Calculated properties

With rev-vdW-DF2, we obtain for a single S_Si defect in the first atomic layer of TiSi(210) (Si/Ti termination) (b < c < a setting) a height of S above the clean surface's top atoms of -0.07 Å, a displacement of S from the lattice site of 0.17 Å, a distance from S to the nearest Ti of 2.44 Å, a distance from S to the nearest Si of 2.63 Å, a Bader charge of S of -1.24 e and a largest displacement of a host atom of 0.13 Å.